Computed values

With OFR2, we obtain for a Si-for-In substitution (SiIn) in B1 indium(III) phosphide (substitution level 1/16) a density of electronic states g(E) within roughly 0.4 eV on either side of the Fermi level of 0.480 states/eV per atom.
Calculations on TaFe2Al [P4/mmm] with MS1 yield a computed energy gap between occupied and unoccupied states of 0.000 eV.
Calculations on TaNb2Ge2 (tantalum niobium germanide) [P4/mbm] with PET-OMAD-S (machine-learned potential) yield an atomic volume of 16.3 Å³/atom.
Calculations on the (0001) surface of FeCo2Ni2 [R-3m] (10.1 Å film) with PBEsol yield a density of electronic states g(E) within roughly 0.2 eV on either side of the Fermi level of 1.287 states/eV per atom, a spin polarisation near the Fermi level of -70.99 % and a maximum local spin moment of 2.436 μB.
Calculations on an Au-for-Co substitution (AuCo) in Fe-Co-Ga compound FeCo2Ga [Fm-3m] (substitution level 1/16) with SevenNet-0 (machine-learned potential) yield a substitutional energy of 1.20 eV.
With HSE06, we obtain for the Mg-Ag-Al compound Mg3Ag4Al [I4/mmm] a density of electronic states g(E) within roughly 0.4 eV on either side of the Fermi level of 0.203 states/eV per atom, a Hill-averaged shear modulus GH of 39.15 GPa, a VRH Young's modulus of 99.56 GPa, an elastic modulus C11 of 142.5 GPa, an elastic modulus C12 of 18.70 GPa and an elastic modulus C13 of 58.40 GPa.
Calculations on the (0 1 0) face of V-Ni compound V5Ni [Cmmm] (6.0 Å slab) with r2SCAN yield a specific surface energy of 3.20 J m⁻².
Calculations on the (110) surface of V2Rh3 [Immm] (4.3 Å film) with PBEsol yield a specific surface energy of 2.33 J m⁻².
Calculations on the (101) surface of BaCaAsF [P4/nmm] (8.4 Å film) with HSE06 yield a mean distance to the closest neighbouring atom of 2.728 angstrom, a distance between the top and bottom atomic planes of the slab of 7.898 angstrom and a shortest interatomic distance of 2.521 angstrom.
Calculations on BaSrCa2Te8 (barium strontium calcium telluride) [P422] with r2SCAN yield a formation energy from the elements of -1.30 eV per atom.
With MACE-MPA-0 (machine-learned potential), we obtain for Pb6SnS7 (lead tin sulfide) [R-3] a bulk modulus B of 50 GPa.
With LDA, we obtain for the (11-20) face of Ga4HgSb4Te [R3m] (6.5 Å slab) (remark: doubtful: it includes the strain energy of another functional's geometry) a specific surface energy of 0.55 J m⁻².